Computed values

We ran ωB97X-D3(BJ) on the gas-phase protolysis Pt(CH2CHCH2)2 + CH3C(O)OH → Pt(CH2CHCH2)(CH3C(O)O) + CH3CHCH2 and found that its molar activation entropy from infinitely separated reactants along the singlet reaction path at 1 bar and 298 K is -167.3 J/(mol K) and its change in zero-point energy on going from the free reactants to the singlet transition state is -10.5 kJ mol⁻¹. We ran HSE06 on r²SCAN geometries on diamond (Fd-3m) with As_C defects at a concentration of 5.5×10²¹ cm⁻³ (site fraction 3.12%) (periodic neutral impurities, r2SCAN lattice of the undoped host, spin-orbit coupling neglected) (remark: this method missed its lab check) and found that its calculated ΔEg on doping (host-like band edges) is -0.477 eV. When H_i–La_Zr in ZrSiO4 (space group I41/amd) (lowest-energy structure taken separately for each charge) is calculated with DFT (r2SCAN) (remark: not checked against measurements), the V_rel (q = 0) is 19.0 Å³, the rate of change of formation energy with (001) in-plane biaxial tensile strain at charge 0 is -377 meV/%, the strain sensitivity of the defect formation energy under [100] uniaxial tensile stress, signed minimum over orientations (q = 0) is -214 meV/% and the dE_f/dε for uniaxial stress ∥ [100] (ε > 0 in tension, q = 0, max. over orientations) is -146 meV/%. We ran hybrid DFT (HSE06) on the point defect W_Zr in monoclinic ZrO2 (charge 0, spin 1, about C1 symmetry, nucleus: Zr with 7 O at 2.05 to 2.28 Å, 3.44 Å from the atom with the most spin) (remark: hardly checked against measurements for such a metal; the isotropic part is numerically unsure by about 3 MHz; the isotropic part lacks core polarization) and found that its ⁹¹Zr principal hyperfine coupling constant of smallest magnitude is -4.20 MHz, its zirconium-91 principal hyperfine coupling (intermediate in magnitude) is -4.82 MHz and its ⁹¹Zr hyperfine interaction tensor eigenvalue of greatest magnitude is -5.62 MHz. We ran transition-state theory on r²SCAN+rVV10 on the reaction Ge-H* + ZrCl4 → Ge-ZrCl3* + HCl (ligand exchange on a hydrogen-ended surface) on Ge(100)-(2×1), with one H on each dimer atom (1.28 nm² cell) (remark: not checked against measurements; the products lie above the transition state) and found that its log10 of the rate coefficient in s⁻¹ for crossing the barrier out of the adsorbed state at 300 °C is 1.0 and its log10 of the rate coefficient in s⁻¹ for crossing the barrier out of the adsorbed state at 400 °C is 2.8. We ran r²SCAN ΔSCF on r²SCAN+rVV10 geometries on a surface Si atom (bonded to 2 Si, and to 2 O of the adsorbate; 0.9 Å above the adsorbate-free surface's top heavy atom) beside intact adsorbed RuO4 on H–Si(110) (one Si–H bond per top-layer atom) (surface coverage 0.80 nm⁻²) (remark: its lab check passed, but had no case like this; at best metastable, as a reacted form is lower; a bond of the surface opens) and found that its EB(Si 2p3/2) (adsorbate-free surface E_vac = 0, calibrated to one experimental line) is 105.50 eV, its Si 2p3/2 relative binding energy (substrate line set to zero) is 1.61 eV, its Si 2p3/2 CLS in the initial-state approximation, relative to the substrate peak is 0.90 eV and its relaxation contribution to the Si 2p3/2 chemical shift with respect to the substrate peak is 0.71 eV. When the reaction Al* + 3 F* + 2 H2O(g) → AlF(OH)2(g) + 2 HF(g) at the added Al atom (originally bonded to 5 F) on α-AlF3(01-12) plus one AlF3 unit (surface unit cell of 1.92 nm²) is calculated with HSE06-D3(BJ)//r²SCAN+rVV10 (remark: r2SCAN+rVV10 missed its lab check on which materials etch), the energy of the overall reaction per atom removed is 4.08 eV. When W at the Σ17 (530)[001] symmetric tilt grain boundary in bcc Mo (substituting for Mo, 3.46 solute atoms per nm²) is calculated with DFT (r2SCAN) (remark: the solute's site lies off the boundary plane), the shortest tungsten-molybdenum distance is 2.68 Å, the min. W-W interatomic distance, d_min is 3.15 Å, the net atomic charge of the W solute from Bader analysis is -0.11 e and the dilation normal to the GB plane relative to the clean GB is 0.01 Å.